First-principles data

gas-phase dissociative ionization e⁻ + 4-FC6H4NH2 → C6H5FN (SMILES [NH]c1ccc(F)cc1) + H⁺ + 2 e⁻, parent molecule: 4-fluoroaniline
functional: PBE0-D3(BJ)//ωB97X-D3(BJ)
thermochemical threshold Eth(0 K): 17.35 eV

gas-phase dissociative ionization e⁻ + SiEtF → SiF⁺ + C2H5 + 2 e⁻
functional: CCSD(T)//ωB97X-D3(BJ)
remark: not checked against measurements
thermochemical threshold Eth(0 K): 10.38 eV

gas-phase dissociative electron attachment e⁻ + BCl2(OtBu) → BCl2 + OtBu⁻
functional: r2SCAN-D4//ωB97X-D3(BJ)
remark: not checked against measurements
thermochemical threshold Eth(0 K): 3.75 eV

the gas-phase dissociative electron attachment e⁻ + AsH2(NHtBu) → AsH(NHtBu) + H⁻
functional: B2GP-PLYP-D3(BJ)//ωB97X-D3(BJ)
remark: not checked against measurements
thermochemical threshold Eth(0 K): 2.24 eV

the gas-phase dissociative electron attachment e⁻ + TiCl4(OH2) → TiCl3(OH2) + Cl⁻
functional: B2GP-PLYP-D3(BJ)//ωB97X-D3(BJ)
remark: not checked against measurements
thermochemical threshold Eth(0 K): -0.10 eV

gas-phase dissociative electron attachment e⁻ + BHMe → BH⁻ + CH3
functional: ωB97M-V//ωB97X-D3(BJ)
remark: not checked against measurements
thermochemical threshold Eth(0 K): 3.43 eV

gas-phase dissociative electron attachment e⁻ + 4-CF3C6H4NH2 → C7H6F2N (SMILES Nc1ccc([C](F)F)cc1) + F⁻, parent molecule: 4-(trifluoromethyl)aniline
functional: PBE0-D3(BJ)//ωB97X-D3(BJ)
remark: not checked against measurements
thermochemical threshold Eth(0 K): 1.69 eV

gas-phase dissociative electron attachment e⁻ + CoCl2(NCMe) → CoCl(NCMe)⁻ (rearranged) + Cl, NCMe: acetonitrile
functional: PBE0-D3(BJ)//ωB97X-D3(BJ)
remark: not checked against measurements; a ground state's spin is unsure
thermochemical threshold Eth(0 K): 2.66 eV